single I-for-Si substitution in the terminating Si plane of PtSi(011), I relaxes to an off-site position, axes chosen so that b < a < c; rev-vdW-DF2 (remark: metastable, as the impurity lies lower away from the site); height of I relative to the top atomic plane of the clean surface 1.38 angstrom; deviation of the iodine atom from the regular lattice position 2.24 angstrom; d$_{min}$(I–Pt) 2.75 angstrom; atoms-in-molecules (AIM) charge of iodine -0.15 e; greatest distance moved by a host atom 0.29 angstrom
Cu(100) slab with a single I-for-Cu substitution at 3.6 Å depth; rev-vdW-DF2; height of I relative to the top atomic plane of the clean surface -3.48 angstrom; deviation of the iodine atom from the regular lattice position 0.08 angstrom; d$_{min}$(I–Cu) 2.64 angstrom; atoms-in-molecules (AIM) charge of iodine -0.09 e; greatest distance moved by a host atom 0.28 angstrom